rock-salt titanium carbide (space group Fm-3m), at a pressure of 2.5 GPa / PBE / D(E) averaged from about 0.2 eV below to about 0.2 eV above EF: 0.146 states/eV per atom
Ge2BiGaTe5 (space group P3m1) / r2SCAN+rVV10 (remark: doubtful: the cells may differ in a second way, such as a distortion that only some of them made, so their differences needn't come from the stated change) / D(E) averaged from about 0.2 eV below to about 0.2 eV above EF: 0.357 states/eV per atom